Calculated properties

PBE0-D3(BJ) run on gaseous Ru(dmp)3, dmp: 3-dimethylaminopropyl finished: permanent dipole moment = 5.03 D, HOMO level = -4.29 eV, calculated HOMO-LUMO separation = 3.50 eV, zero-point correction = 1329.6 kJ mol⁻¹, standard-state entropy at 298 K = 647 J/(mol K), strongest infrared absorption peak, harmonic wavenumber = 2987 cm^-1
PBE0-D3(BJ) run on gaseous TiF3(OH) finished: permanent dipole moment = 2.38 D, HOMO level = -10.58 eV, calculated HOMO-LUMO separation = 8.07 eV, zero-point correction = 51.2 kJ mol⁻¹, standard-state entropy at 298 K = 345 J/(mol K), strongest infrared absorption peak, harmonic wavenumber = 3944 cm^-1
ωB97M-V without VV10//ωB97X-D3(BJ) run on gaseous Nb(NtBu)(NEt2)3, name: (tert-butylimido)tris(diethylamido)niobium (TBTDEN) finished: permanent dipole moment = 1.03 D
scalar-relativistic r²SCAN run on an isolated pair of neutral V and Y atoms, lowest electronic state found, positive if the Y end is positive finished: μ(R = 0.6 Å) = 2.72 D, μ(R = 0.7 Å) = 2.53 D, μ(R = 0.8 Å) = 1.29 D, μ(R = 0.9 Å) = 0.72 D, μ(R = 1 Å) = 0.15 D, μ(R = 1.1 Å) = 0.17 D
scalar-relativistic r²SCAN run on F + Cr system (two neutral atoms in free space), μ < 0 if Cr is δ−, lowest-energy electronic solution found finished: μ(R = 0.9 Å) = -3.60 D, μ(R = 1 Å) = -3.12 D, μ(R = 1.1 Å) = -1.76 D, μ(R = 1.2 Å) = -1.05 D, μ(R = 1.3 Å) = -0.20 D, μ(R = 1.4 Å) = 0.67 D
ωB97M-V without VV10//ωB97X-D3(BJ) run on gaseous Ge(OH), name: hydroxogermanium finished: permanent dipole moment = 1.31 D
rev-vdW-DF2 run on gaseous Sn(PMe3)2Cl4, from the crystal with space group P21/c, 2 formula units per primitive cell finished: permanent dipole moment = 0.82 D, lowest harmonic frequency ω_min = 7 cm^-1, average length of the Sn–Cl bonds = 2.477 Å, average length of the Sn–P bonds = 2.608 Å
scalar-relativistic r²SCAN run on K + Co system (two neutral atoms in free space), μ < 0 if Co is δ−, lowest-energy electronic solution found finished: μ(R = 1.8 Å) = -5.59 D, μ(R = 2 Å) = -6.04 D, μ(R = 2.2 Å) = -6.33 D, μ(R = 2.4 Å) = -6.63 D